{"compound": "Cd2HgTe3", "space_group": "I-4m2", "system": "-0.8% biaxial strain in the (001) plane", "method": "Stillinger-Weber (force field)", "ΔE vs. the undeformed cell [meV per atom]": 0.795, "mean in-plane stress (negative in compression) [GPa]": -0.475}
{"compound": "Bi3SbTe6", "space_group": "Pm", "system": "+3% biaxial strain in the (001) plane", "method": "SevenNet-0+D3(BJ) (machine-learned potential)", "mean atomic volume [Å^3/atom]": 33.7}